Calculated properties

LaZrNi₂Ge₂ (P3̄m1, No. 164), neutral Ni-on-La antisite defect, calculated in a cell of 24 atoms | AM05 | electronic DOS in a window of about ±0.4 eV centered on the Fermi energy: 0.590 states/eV per atom
Pd11In5 (P2/m), neutral Pd vacancy (site 2 of 7), 32-atom cell | r2SCAN | electronic DOS in a window of about ±0.4 eV centered on the Fermi energy: 0.355 states/eV per atom
IrAgBi2O8 (P2/m) | r2SCAN | electronic DOS in a window of about ±0.4 eV centered on the Fermi energy: 0.444 states/eV per atom
FeNi₆Ge (P4/mmm, No. 123), Mn incorporated on the Fe sublattice, site fraction 1/4 | r2SCAN | electronic DOS in a window of about ±0.4 eV centered on the Fermi energy: 0.574 states/eV per atom | DOS spin polarization near EF: -41.31 % | total magnetization of the cell: 25.61 μB | largest local spin magnetic moment μ_spin: 3.686 μB